Compound	Case	Functional	Remark	Result
amorphous oxide of In and Ga in the atomic ratio 3:1	In atom (bonded to 6 O; 2.65 Å from the defect) at interstitial H (charge -1; as a hydroxyl; nearest metals In at 2.6 Å, Ga at 2.8 Å, Ga at 2.8 Å, In at 2.9 Å and Ga at 3.0 Å)	LAK on r2SCAN geometries	such values missed their lab check, which had only other elements; a learned potential made the glass; it may ionize in a larger cell; metals trap two of the electrons, and in HSE06 such forms are almost never as stable as charge +1; the sign means little, as η is near 1	quadrupole coupling C_Q of ¹¹⁵In -101 MHz
second transition state in the aqueous cleavage of the Si-C bond of Si(OSiH3)(OH)2-CH3 (a cluster model of a low-k organosilicate) by water	3 further explicit waters, in pure water, associative path; at this point: 2 H transfers	ωB97M-V/SMD//B3LYP-D4	-	Si-C Wiberg bond order (bond to the leaving group) 0.78; intrinsic atomic orbital charge on the central Si 1.78 e; intrinsic atomic orbital charge on the leaving C -0.92 e